Compound  System  Method  Remark  Result
gaseous GeCl(OH)  name: chloro(hydroxo)germanium  binary-encounter-Bethe (BEB) theory on G0W0 levels//ωB97X-D3(BJ)  not checked against measurements  electron kinetic energy at the ionisation cross-section peak (E_peak) 70 eV
a 6-atom Sb cluster on bare Si(100), with buckled dimers (p(2×2))  lowest form found, unreacted with the surface  PBEsol  the same calculation in r2SCAN+rVV10 missed its lab check  binding energy per atom relative to free atoms (positive = bound) 3.76 eV; energy required to break up into separate 4- and 2-atom clusters on the surface -0.37 eV; energy required to break up into separate 3- and 3-atom clusters on the surface 1.55 eV